Calculated properties

| Compound | Symmetry | Case | Method | Surface formation energy [J m⁻²] |
|---|---|---|---|---|
| ScMn2Pd9(1 0 3) | P4/mmm | - | r2SCAN meta-GGA | 1.76 |
| Zr3GeSi | Cmmm | (100) surface | r2SCAN meta-GGA | 2.16 |